Task: estimate the r2SCAN+rVV10 result for the reaction O(surface) + F2(g) → 2 F(surface) + 1/2 O2(g) on fluorinated bixbyite In2O3(111), with 3.4 bridging F per nm², after replacing 2.3 O per nm² by 2 F each (A = 1.78 nm² per surface cell) (remark: not checked against measurements; a rebuilt layer, which a real surface needn't reach).
Answer: mean ΔE_rxn from zero up to this coverage -4.70 eV

Q: What does HSE06 ΔSCF on r2SCAN+rVV10 geometries give for a surface Hf atom (bonded to 6 O, and to I of the adsorbate; 1.6 Å below the adsorbate-free surface's top heavy atom; one of 3 alike) beside intact adsorbed HfI4 on hydroxylated (-111) face of monoclinic-phase HfO2 bearing 2.3 terminal and 2.3 bridging OH groups per square nanometer (coverage 0.76 × 10¹⁴ cm⁻²) (remark: its lab check passed, but had no case like this; its calibration, in a metal, may not carry over; at best metastable, as a reacted form is lower; a bond of the surface opens; less sure for a transition metal in a compound)?
A: The Hf 4f7/2 XPS binding energy referred to the vacuum level of the surface before adsorption and calibrated to a single measured peak is 21.51 eV.

Task: estimate the LAK on r2SCAN geometries result for a Ga atom (bonded to 4 O at 1.83 to 1.87 Å) in amorphous In-Ga-Zn oxide (In:Ga:Zn = 5:1:3) (defect-free, quenched sample 1) (remark: such values missed their lab check; a learned potential made the glass).
Answer: ⁷¹Ga quadrupolar coupling constant C_Q 16.9 MHz

Q: What does rev-vdW-DF2//r2SCAN+rVV10 give for SiH3(NMe2) adsorbed on bare β-Si3N4(0001) (adsorbed as the whole molecule, 0.67 per square nanometre) (remark: not checked against measurements; the surface is metastable, as it has a lower form; at best metastable, as a reacted form is lower in r2SCAN+rVV10)?
A: The Ead (negative values indicate attraction to the surface) is -2.08 eV.